Calculations on a Si dopant on a Ge site in rhombohedral GdNiAl₄Ge₂ (R3̄m) (1/8 substitution) with GGA-PBEsol (remark: doubtful) yield a spin polarisation near the Fermi level of -8.94 %.

Calculations on the (100) surface of MnPdP (P4/nmm) (7.3 Å film) with GGA-PBEsol yield a spin polarisation near the Fermi level of -6.76 % and a largest spin moment on one atom of 2.828 μB.

Calculations on the (100) surface of RhCo2Pt (I-4m2) (5.5 Å film) with HISS (remark: doubtful) yield a spin polarisation near the Fermi level of 9.68 %.

Calculations on tetragonal MnPd₃Ga₂ (110) (P4/mmm) (slab thickness = 4.4 Å) with GGA-PBEsol (remark: doubtful) yield a spin polarisation near the Fermi level of 0.36 %.

Calculations on cubic Mn₂CoSn (110) (F4̄3m) (slab thickness = 6.3 Å) with r²SCAN (remark: doubtful) yield a spin polarisation near the Fermi level of -10.88 %.

With GGA-PBEsol, we obtain for tetragonal CaMnSb₂ (101) (P4/nmm) (slab thickness = 4.0 Å) (remark: not the ground state; doubtful) a spin polarisation near the Fermi level of -13.91 %.

With HSE12s, we obtain for the (010) surface of MnRh6Al5 (Cmmm) (6.3 Å film) (remark: doubtful) a spin polarisation near the Fermi level of 18.96 %.

Calculations on tetragonal CoNi₂Zn (100) (I4/mmm) (slab thickness = 7.1 Å) with r²SCAN+rVV10 (remark: doubtful) yield a spin polarisation near the Fermi level of -64.48 %.

With r²SCAN, we obtain for tetragonal CrRu₅Si₄ (P4/mmm) (remark: not the ground state; doubtful) a spin polarisation near the Fermi level of 62.03 %.

Calculations on hexagonal Fe₃Pt (0001) (P6₃/mmc) (slab thickness = 10.6 Å) with GGA-PBEsol (remark: doubtful) yield a spin polarisation near the Fermi level of -41.60 %.

With MVS, we obtain for neutral Fe on the Si site (next to 1 Fe and 2 Si) in monoclinic Fe₂Hf₃Si₄ (C2/m) (cell size N_atoms = 36) a spin polarisation near the Fermi level of -20.76 % and a largest spin moment on one atom of 2.160 μB.

With HSE, we obtain for tetragonal Sr₂Mn₃As₂O₂ (100) (I4/mmm) (slab thickness = 3.9 Å) a spin polarisation near the Fermi level of 39.83 % and a largest spin moment on one atom of 4.038 μB.

With r²SCAN+D3(BJ), we obtain for rhombohedral Zr₂VSe₆ (R3̄) a spin polarisation near the Fermi level of 71.67 % and a largest spin moment on one atom of 1.469 μB.

Calculations on a neutral Zn-on-Ta antisite in TaMn4Zn (F-43m) (24-atom cell) with GGA-PBEsol yield a spin polarisation near the Fermi level of 13.46 %.

Calculations on a Mn dopant on an Ir site in hexagonal Ca₅Ir₃O₁₂ (P6̄2m) (1/6 substitution) with vdW-DF-cx yield a spin polarisation near the Fermi level of 4.79 %, a net spin moment of the cell of 1.265 μB and a largest spin moment on one atom of 2.680 μB.

With r²SCAN, we obtain for a Mn dopant on a vanadium site (site 1 of 3) in trigonal Ti₅V₃Al₂N₆ (P3m1) (Mn doping level: 16.7%) (remark: doubtful) a spin polarisation near the Fermi level of 9.01 %, a net spin moment of the cell of 4.362 μB and a largest spin moment on one atom of 3.833 μB.